DFT results

A two-dimensional (2D) nanosheet of MnSeTe (two layers, parallel, Se over Se) was studied in r2SCAN+rVV10, where its density of states N(E) averaged over approximately E_F ± 0.2 eV equals 0.364 states/eV per atom, its spin polarization near E_F equals 77.14 %, its maximum spin magnetic moment on a single atom equals 3.566 μ_B and its adhesion energy between the two layers equals 0.374 J m-2. A two-dimensional (2D) nanosheet of nickel(II) telluride was studied in N12-SX, where its density of states N(E) averaged over approximately E_F ± 0.2 eV equals 0.594 states/eV per atom.